compound; symmetry; method; formation energy [eV per atom]
FePdPt3; P-1; PET-OMat-S (machine-learned potential); -0.16